RPBE predicts that interstitial H at the coincidence interface of Al-terminated θ-CuAl2(001) with O-terminated α-quartz SiO2(0001) (one solute atom per 1.08 nm², with SiO2 strained 3.5% and -0.4% to fit a 3:5 surface-cell match at 15° rotation) (remark: the same calculation in r2SCAN missed its lab check; an idealized interface, with no sites tried inside the SiO2; the partner has distorted; the conductor would break within itself first; the fracture surfaces are metastable; the bare oxygen-rich face may have a lower form) has a solute-induced change in the work of separation per solute atom in the Rice-Wang model, solute on the CuAl2 side after fracture (negative = embrittling) of 0.18 eV.

DFT-r2SCAN predicts that Cl at the bcc Mo Σ11 (332)[1-10] symmetric tilt boundary (Γ = 1/0.93 atoms/nm²) (remark: only its sign was checked against measurements) has a Rice-Wang change in work of separation per solute atom, solute at its most stable site on either fracture surface (negative if embrittling) of -4.77 eV and a ΔW_sep per unit area with the solute on its preferred fracture surface, at the most stable site of -0.82 J m-2.

DFT-r2SCAN gives Al at the Σ13 (431) symmetric tilt grain boundary about [-111] in fcc Cu (Γ = 1/0.98 atoms/nm²) (remark: only its sign was checked against measurements) a Rice-Wang change in work of separation per solute atom, solute at its most stable site on either fracture surface (negative if embrittling) of 0.02 eV and a ΔW_sep per unit area with the solute on its preferred fracture surface, at the most stable site of 0.00 J m-2.

DFT-PBEsol gives Ni at the Mo(110)/TiN(111) coincidence interface with Ti-terminated TiN (one solute atom per 0.98 nm², with TiN strained 0.2% and -2.7% to fit a 14:13 surface-cell match at 0.8° rotation) (remark: the same calculation in r2SCAN missed its lab check; an idealized interface, with no sites tried inside the TiN) a solute-induced change in the work of separation per solute atom in the Rice-Wang model, solute on the TiN side after fracture (negative = embrittling) of -0.08 eV.